* Al4Au3LiMg4O12 [C2/m]: r2SCAN+rVV10 D_calc 6.93 g/cc, energy relative to competing phases 58 meV/atom, cohesive energy (E_coh) 5.43 eV/atom
* S2SiZn2 [Imm2]: HSE06 magnetization M 0.00 μ_B/atom
* GeSi4C5 [I-4]: r2SCAN magnetization M 0.00 μ_B/atom
* BiNd2 [I4/mmm], (001) surface plane: r2SCAN+rVV10 work function Φ 2.63 eV
* I5RbSr2 [Cmcm], temperature: 300: Boltzmann equation in PET-MAD, on a structure that the potential relaxed and DFT didn't Tr(κ_L)/3 at room temperature (BTE, ML interatomic potential) 0.44 W m-1 K-1, lattice thermal conductivity along the most conductive direction at room temperature from the Boltzmann transport equation with a machine-learned potential 0.74 W m-1 K-1, MLIP-BTE phonon thermal conductivity at room temperature, minimised over all directions 0.21 W m-1 K-1, max-to-min anisotropy ratio of the phonon thermal conductivity at room temperature from BTE calculations with a machine-learned force field 3.53, MLIP-BTE average κ_lat at room temperature with no isotope scattering 0.44 W m-1 K-1, average phonon linewidth as a percentage of frequency at room temperature from a BTE calculation with a machine learning potential (MLP) 4.19 %
* Ge8Sr [P-3m1], (01-11) surface plane: r2SCAN specific surface energy 0.90 J/m2
* F6FeKLiTl [F-43m]: r2SCAN proportion of the positive part of the thermal expansion coefficient α at room temperature cancelled by phonons with Grüneisen parameter γ < 0, from the r2SCAN functional 0.00 %
* Cl2Cs4F8Mg3 [Cmce]: r2SCAN D_calc 3.93 g/cc, energy relative to competing phases 50 meV/atom, cohesive energy (E_coh) 4.25 eV/atom